Calculated properties

Calculations on Y4Cu3Zn (P4/mmm, no. 123) with r2SCAN yield an electronic density of states near the Fermi level (within about 0.4 eV) of 0.647 states/eV per atom.
With PBEsol, we obtain for neutral H at an interstitial site in BaPd2Bi3 (R-3m, no. 166) (24-site supercell) an electronic density of states near the Fermi level (within about 0.4 eV) of 0.400 states/eV per atom.